In$_{4}$GaN$_{5}$ (No. 44) | DFT-HSE06 | formation energy: -0.01 eV per atom